[DFT (PBEsol)] Mg diffusion along the coincidence interface of Cu(111) with N-terminated wurtzite AlN(000-1), matched at 13:9 surface cells, rotated by 13.9°, AlN strained by -2.2% and -2.2% (remark: the same calculation in r2SCAN missed its lab check; an idealized interface; the cell's two interfaces act on each other across the thin layer): Q = E_f + E_m along [-101] (E_f = 0 if no defect must form) = 1.31 eV, Q = E_f + E_m along [1-21] (E_f = 0 if no defect must form) = 1.31 eV, activation energy difference relative to bulk diffusion, along the easiest direction = -0.57 eV, ΔQ + E_seg for the direction of lowest activation energy, with ΔQ = Q_gb − Q_bulk = -2.59 eV
[RPBE] Bi diffusion along the coincidence interface of Cu(111) with N-terminated WC-type TaN(0001), matched at 4:3 surface cells, rotated by 30°, TaN strained by -0.6% and -0.6% (remark: the same calculation in r2SCAN missed its lab check; an idealized interface): Q = E_f + E_m along [-101] (E_f = 0 if no defect must form) = 1.14 eV, Q = E_f + E_m along [1-21] (E_f = 0 if no defect must form) = 1.14 eV, activation energy difference relative to bulk diffusion, along the easiest direction = -0.12 eV, ΔQ + E_seg for the direction of lowest activation energy, with ΔQ = Q_gb − Q_bulk = -0.42 eV
[DFT (PBEsol)] Zn diffusion along the coincidence interface of Ru(0001) with Si-terminated 3C-SiC(111), matched at 4:3 surface cells, rotated by 30°, SiC strained by 1.4% and 1.4% (remark: the same calculation in r2SCAN missed its lab check; an idealized interface): Q = E_f + E_m along [2-1-10] (E_f = 0 if no defect must form) = 3.64 eV, Q = E_f + E_m along [01-10] (E_f = 0 if no defect must form) = 3.64 eV, activation energy difference relative to bulk diffusion, along the easiest direction = -1.35 eV, ΔQ + E_seg for the direction of lowest activation energy, with ΔQ = Q_gb − Q_bulk = -2.03 eV
[DFT (r2SCAN)] S diffusion along the Σ7 (321)[-111] symmetric tilt grain boundary in fcc Ir (remark: this method missed its lab check): Q = E_f + E_m along [-111] (E_f = 0 if no defect must form) = 2.25 eV, Q = E_f + E_m along [1-45] (E_f = 0 if no defect must form) = 2.57 eV, activation energy difference relative to bulk diffusion, along the easiest direction = -0.46 eV, ΔQ + E_seg for the direction of lowest activation energy, with ΔQ = Q_gb − Q_bulk = -2.50 eV
[DFT (PBEsol)] Mg diffusion along the Rh(111)/Ti-terminated TiN(111) coincidence interface, matched at 16:13 surface cells, rotated by 13.9°, TiN strained by -0.4% and -0.4% (remark: the same calculation in r2SCAN missed its lab check; an idealized interface; metastable, as the host can rebuild around the defect): Q = E_f + E_m along [-101] (E_f = 0 if no defect must form) = 3.54 eV, Q = E_f + E_m along [1-21] (E_f = 0 if no defect must form) = 3.54 eV, activation energy difference relative to bulk diffusion, along the easiest direction = -0.39 eV, ΔQ + E_seg for the direction of lowest activation energy, with ΔQ = Q_gb − Q_bulk = -0.54 eV
[DFT (PBEsol)] Mn diffusing along the Σ11 (113)[1-10] STGB of fcc Rh (remark: the same calculation in r2SCAN missed its lab check): Q = E_f + E_m along [1-10] (E_f = 0 if no defect must form) = 2.63 eV, Q = E_f + E_m along [33-2] (E_f = 0 if no defect must form) = 3.47 eV, activation energy difference relative to bulk diffusion, along the easiest direction = -1.27 eV, ΔQ + E_seg for the direction of lowest activation energy, with ΔQ = Q_gb − Q_bulk = -1.32 eV
[RPBE+D4] Co diffusion along the coincidence interface of Cu(111) with two sheets of 2H-MoS2, matched at 19:12 surface cells, rotated by 6.6°, MoS2 strained by -0.2% and -0.2% (remark: the same calculation in r2SCAN missed its lab check; an idealized interface): Q = E_f + E_m along [-101] (E_f = 0 if no defect must form) = 1.66 eV, Q = E_f + E_m along [1-21] (E_f = 0 if no defect must form) = 1.66 eV, activation energy difference relative to bulk diffusion, along the easiest direction = -1.07 eV, ΔQ + E_seg for the direction of lowest activation energy, with ΔQ = Q_gb − Q_bulk = -1.30 eV
[RPBE] Sn diffusion along the coincidence interface of Cu(111) with Ti(0001), matched at 4:3 surface cells, rotated by 30°, Ti strained by -0.6% and -0.6% (remark: the same calculation in r2SCAN missed its lab check; an idealized interface; may depend on the cell's width): Q = E_f + E_m along [-101] (E_f = 0 if no defect must form) = 1.00 eV, Q = E_f + E_m along [1-21] (E_f = 0 if no defect must form) = 1.00 eV, activation energy difference relative to bulk diffusion, along the easiest direction = -0.45 eV, ΔQ + E_seg for the direction of lowest activation energy, with ΔQ = Q_gb − Q_bulk = -0.73 eV
[DFT (PBEsol)] S diffusion along a Σ9 symmetric tilt grain boundary in bcc Mo with (114) boundary plane and [1-10] tilt axis (remark: the same calculation in r2SCAN missed its lab check; may depend on the cell's width): Q = E_f + E_m along [22-1] (E_f = 0 if no defect must form) = 3.06 eV, activation energy difference relative to bulk diffusion, along the easiest direction = -1.83 eV, ΔQ + E_seg for the direction of lowest activation energy, with ΔQ = Q_gb − Q_bulk = -4.38 eV
[DFT (r2SCAN)] volume diffusion of silicon in copper (remark: this method missed its lab check): Arrhenius activation energy for diffusion, including any point-defect formation term = 1.81 eV
[DFT (r2SCAN)] N diffusion within the Σ5 symmetric tilt grain boundary with (210) boundary plane and [001] tilt axis in fcc Ag (remark: this method missed its lab check): Q = E_f + E_m along [001] (E_f = 0 if no defect must form) = 0.29 eV, Q = E_f + E_m along [1-20] (E_f = 0 if no defect must form) = 0.38 eV, activation energy difference relative to bulk diffusion, along the easiest direction = -0.34 eV, ΔQ + E_seg for the direction of lowest activation energy, with ΔQ = Q_gb − Q_bulk = -0.76 eV
[DFT (r2SCAN)] Sb diffusion along the (10-11)[1-210] symmetric tilt grain boundary in hcp Ru (remark: this method missed its lab check): Q = E_f + E_m along [1-210] (E_f = 0 if no defect must form) = 3.50 eV, Q = E_f + E_m along [10-1-2] (E_f = 0 if no defect must form) = 4.17 eV, activation energy difference relative to bulk diffusion, along the easiest direction = -1.24 eV, ΔQ + E_seg for the direction of lowest activation energy, with ΔQ = Q_gb − Q_bulk = -1.55 eV
[DFT (r2SCAN)] Ge self-diffusion in bulk diamond-cubic Ge, charge 0 (remark: not checked against measurements): Arrhenius activation energy for diffusion, including any point-defect formation term = 3.21 eV
[DFT (PBEsol)] B diffusion along the coincidence interface of W(001) with TiN(001), matched at 8:9 surface cells, rotated by 45°, TiN strained by -0.2% and -0.2% (remark: the same calculation in r2SCAN missed its lab check; an idealized interface): Q = E_f + E_m along [010] (E_f = 0 if no defect must form) = 3.25 eV, Q = E_f + E_m along [-100] (E_f = 0 if no defect must form) = 3.25 eV, activation energy difference relative to bulk diffusion, along the easiest direction = 1.64 eV, ΔQ + E_seg for the direction of lowest activation energy, with ΔQ = Q_gb − Q_bulk = -2.54 eV
[DFT (PBEsol)] B diffusion along the coincidence interface of Ru(0001) with Ti-terminated TiN(111), matched at 16:13 surface cells, rotated by 13.9°, TiN strained by 0.3% and 0.3% (remark: the same calculation in r2SCAN missed its lab check; an idealized interface): Q = E_f + E_m along [2-1-10] (E_f = 0 if no defect must form) = 2.07 eV, Q = E_f + E_m along [01-10] (E_f = 0 if no defect must form) = 2.07 eV, activation energy difference relative to bulk diffusion, along the easiest direction = 0.27 eV, ΔQ + E_seg for the direction of lowest activation energy, with ΔQ = Q_gb − Q_bulk = -0.88 eV
[RPBE] Pd diffusion along the Cu(111)/Ti-terminated TiN(111) coincidence interface, matched at 4:3 surface cells, rotated by 30°, TiN strained by -2.4% and -2.4% (remark: the same calculation in r2SCAN missed its lab check; an idealized interface): Q = E_f + E_m along [-101] (E_f = 0 if no defect must form) = 1.41 eV, Q = E_f + E_m along [1-21] (E_f = 0 if no defect must form) = 1.41 eV